First-principles data

a freestanding Hf<sub>0.5</sub>Zr<sub>0.5</sub>O<sub>2</sub> membrane with (001) faces and 12 cation layers, derived from the polar oIII polymorph (Pca2_1) (polar axis c, Hf and Zr in alternate planes, bare, faces named by its polarization as cut) was studied in LDA on r2SCAN+rVV10 geometries (remark: not checked against measurements; the film left that phase as it relaxed, and what it became depends on the search), where its slab energy in excess of the bulk crystal divided by the total area of both surfaces equals 2.072 J/m2, its excess energy over the monoclinic bulk crystal (space group P21/c) equals 328.8 meV per cation and its difference in vacuum energy level, positively poled face minus negatively poled face equals -0.01 eV.
a freestanding HfO<sub>2</sub> membrane with (001) faces and 6 cation layers, derived from the polar oIII polymorph (Pca2_1) (polar axis c, with 2 × (O replaced by 2 F) on each face per 26 Å² cell, faces named by its polarization as cut) was studied in HSE06 on r2SCAN+rVV10 geometries (remark: not checked against measurements; the film left that phase as it relaxed, and what it became depends on the search), where its surface excess energy per unit area, averaged over the top and bottom surfaces and referenced to the crystal and free HF and H<sub>2</sub>O at 0 K equals -1.538 J/m2, its E<sub>form</sub> referenced to monoclinic P21/c bulk and free molecular HF and H<sub>2</sub>O at 0 K equals -346.9 meV per cation and its difference in vacuum energy level, positively poled face minus negatively poled face equals 0.00 eV.
Within one-shot HSE06 on r2SCAN+rVV10 orbitals and geometries, a freestanding ZrO<sub>2</sub> membrane with (001) faces and 6 cation layers, derived from the polar oIII polymorph (Pca2_1) (polar axis c, with 1 × (O replaced by 2 Cl) on each face per 27 Å² cell, faces named by its polarization as cut) (remark: not checked against measurements; the film left that phase as it relaxed, and what it became depends on the search) is found to have a surface excess energy per unit area, averaged over the top and bottom surfaces and referenced to the crystal and free HCl and H<sub>2</sub>O at 0 K of 0.951 J/m2 and an E<sub>form</sub> referenced to monoclinic P21/c bulk and free molecular HCl and H<sub>2</sub>O at 0 K of 326.3 meV per cation.